Computed values

Crystal, Symmetry, Method, Result
Na3MoCl6, P-31c, r²SCAN+rVV10, mass density 2.59 g/cm³; energy above the convex hull of competing phases 6 meV/atom; atomization energy per atom 3.52 eV atom⁻¹
Cs2TlCl3, P-3m1, DFT-r2SCAN, ε_elec from r2SCAN 3.37